SiH3–OSiH3 in aqueous solution, before any attack on the bond shown by the dash by B3LYP-D4/C-PCM -> silicon–oxygen separation along the bond to the leaving group 1.645 Å
gaseous V(O)Me3⁺, doublet, rearranged, cation of: trimethyloxovanadium by ωB97X-D3(BJ) -> d(V–O) 1.530 Å, shortest d(V–C) 1.983 Å